DFT results

formula	symmetry	case	functional	remark	result
quartz (SiO2)	P3_221	B_{Si}, charge +1, spin 1, about C2 symmetry, nucleus: Si with 4 O at 1.60 to 1.63 Å, 3.87 Å from the atom with the most spin, mean of 2 alike	PBEsol on HSE06 geometries	a lower, rearranged state exists; HSE06, which gave the structure, may spread the hole too far	site spin magnetisation (Voronoi-cell integration) -0.001 electrons
zinc-blende SiGe	-	V_{Si}–B_{Si} pair, an ordered alloy, charge 0, spin 1/2, about Cs symmetry, nucleus: Si with 4 Ge at 2.40 to 2.41 Å, 6.11 Å from the atom with the most spin, mean of 2 alike	HSE	-	site spin magnetisation (Voronoi-cell integration) 0.018 electrons; s-orbital spin population in the atom's PAW sphere 0.001 electrons; PAW-sphere p spin population of the atom 0.007 electrons
Si	-	Ag_{Si}, charge 0, spin 1/2, about Cs symmetry, nucleus: Si with 4 Si at 2.35 to 2.36 Å, 6.71 Å from the atom with the most spin, mean of 2 alike	DD-PBE0 on HSE06 geometries	not the lowest state that a search found; not HSE06's ground state; may be spin-contaminated; sensitive to the k-mesh	site spin magnetisation (Voronoi-cell integration) 0.029 electrons
4H-SiC	P63mc	N on C's site next to a vacancy of C, 4H polytype, charge 0, spin 1/2, on the hexagonal site of C and the quasi-cubic site of C, about Cs symmetry, nucleus: Si with 4 C at 1.88 to 1.91 Å, 3.11 Å from the atom with the most spin, mean of 2 alike	DD-PBE0 on HSE06 geometries	-	site spin magnetisation (Voronoi-cell integration) 0.006 electrons
rutile SnO2	P42/mnm	Fe on Sn's site, charge +1, spin 3/2, about D2h symmetry, nucleus: Sn with 6 O at 2.04 to 2.12 Å, 3.17 Å from the atom with the most spin, mean of 2 alike	DD-PBE0 on HSE06 geometries	the ground state is unsure	site spin magnetisation (Voronoi-cell integration) 0.007 electrons
m-HfO2	-	W_{Hf}, charge +1, spin 1/2, about C1 symmetry, nucleus: Hf with 7 O at 2.04 to 2.23 Å, 3.42 Å from the atom with the most spin	HSE	-	site spin magnetisation (Voronoi-cell integration) 0.006 electrons; s-orbital spin population in the atom's PAW sphere 0.001 electrons; PAW-sphere p spin population of the atom 0.001 electrons; integrated d spin density inside the atomic PAW sphere 0.004 electrons
β-Si3N4	-	N_{i}, charge 0, spin 1/2, about Cs symmetry, nucleus: Si with 4 N at 1.70 to 1.71 Å, 2.81 Å from the atom with the most spin	PBEsol on HSE06 geometries	-	site spin magnetisation (Voronoi-cell integration) 0.010 electrons
InGaZnO4	P2/m	Ag on Ga's site, Ga and Zn ordered in rows, charge -1, spin 1/2, about Cs symmetry, nucleus: O with 1 Ga at 1.82 Å, 2 Zn at 1.92 to 2.13 Å and 1 Ag at 2.22 Å, 2.22 Å from the atom with the most spin, mean of 2 alike	r2SCAN on HSE06 geometries	-	site spin magnetisation (Voronoi-cell integration) 0.070 electrons
α-Al2O3	-	Cr_{Al}, charge 0, spin 3/2, about C3 symmetry, nucleus: Cr with 6 O at 1.94 to 1.99 Å, part of the defect and with the most spin	DD-PBE0 on HSE06 geometries	-	site spin magnetisation (Voronoi-cell integration) 2.833 electrons
Si2N2O	Cmc21	F on O's site next to a vacancy of N, charge -1, spin 1/2, about C1 symmetry, nucleus: Si with 3 N at 1.75 to 1.77 Å and 1 Si at 2.51 Å, 2.51 Å from the atom with the most spin	r2SCAN on HSE06 geometries	-	site spin magnetisation (Voronoi-cell integration) 0.182 electrons
monoclinic ZrO2	-	V_{O}–V_{O} pair, charge +1, spin 1/2, on the O site with 4 Zr at a mean 2.21 Å and the O site with 3 Zr at a mean 2.09 Å, about C1 symmetry, nucleus: Zr with 7 O at 2.06 to 2.27 Å, 3.41 Å from the atom with the most spin	PBEsol on HSE06 geometries	-	site spin magnetisation (Voronoi-cell integration) 0.006 electrons